crystal, space group, case, method, remark, result, expt.
BeSnAsP, Cc, "(20-1) surface, ending in P over Sn and, on the other side, ending in As over Be", r2SCAN, -, averaged surface energy E_surf 0.91 J/m²; E_CBM − ESS (lowest unoccupied surface state) 0.52 eV; mean surface stress (fxx + fyy)/2 (tension positive) 0.5 N/m, -
scandium sesquiselenide (Sc2Se3), C2/m, "nitrogen on the selenium site, site multiplicity 4, Wyckoff letter i, coordinates 0.26, 0, 0.75", HSE06, -, (0/-) charge transition level above the VBM 0.01 eV; (0/-) charge transition level below the CBM 1.39 eV, -
rocksalt hafnium(III) nitride, -, "(110) surface plane, terminated by a half layer of HfN, with HfN beneath", r2SCAN, -, work function Φ 2.8 eV, HfN (Fm-3m): work function 3.7 eV
BaAlNbO5, C2/c, K on Ba's site, r2SCAN with HSE06 band edges, further charges may be stable, number of unpaired electrons (q = 0) 1; number of unpaired electrons (q = -1) 0.00, -